DFT results

monoclinic SrW₂O₆ (C2/m) ((001) plane strained biaxially by -0.5%) was studied in HISS+SOC, where its wavenumber of the lowest-lying optical phonon at the Brillouin zone centre (negative if imaginary) equals 115.2 1/cm. tetragonal SrCaLi (P4/nmm) was studied in HSEsol (remark: doubtful), where its DOS near EF (about ±0.2 eV) equals 0.852 states/eV per atom. tetragonal Pd₂InCu₃ (P4/mmm) was studied in BEEF-vdW, where its cell volume per atom equals 15.2 A^3/atom. Within PET-OMat-S (machine-learned potential), tetragonal Ta₂Ir (I4/mcm) (remark: without LO-TO splitting) is found to have a highest-frequency Γ mode without LO–TO splitting of 247 1/cm. Within PET-OMat-S (machine-learned potential), cubic LiTaOsPb (F4̄3m) is found to have a polycrystalline longitudinal sound velocity of 4.143 km s⁻¹, a polycrystalline shear wave velocity of 2.116 km s⁻¹ and a Debye temperature (elastic) of 275.8 K. Ba2Er2O5 (C2/m) was studied in MVS, where its highest spin moment of any atom equals 3.657 Bohr magnetons. rhombohedral InAlN₂ (R3̄m) ((0001) plane strained biaxially by +2.4%) was studied in PET-OMAD-S+D3(BJ) (machine-learned potential), where its strain-induced change in total energy equals 19.40 meV per atom and its mean biaxial stress (tension positive) equals 11.71 GPa. Within HSE06, Y2HfTiN2O4 (C2) is found to have an E_form of -2.94 eV atom⁻¹.